Computed values

compound & space group & case & theory & quadrupole coupling constant C$_Q$(²⁷Al) [MHz] & Voronoi atomic spin population ρ [electrons] \\
\hline
alpha-Al2O3 & R-3c & N on O's site, charge +2, spin 1/2, about C1 symmetry, nucleus: Al with 6 O at 1.84 to 2.04 Å, 2.88 Å from the atom with the most spin & r²SCAN on HSE06 geometries & 5.91 & 0.008 \\